First-principles data

[r2SCAN] Fe6Co3Ni in Amm2 (remark: doubtful: the cell and its end members may not have kept one structure): energy of mixing from Fe3Co2 and Fe3Ni2 in the Fmmm structure = 30.09 meV/atom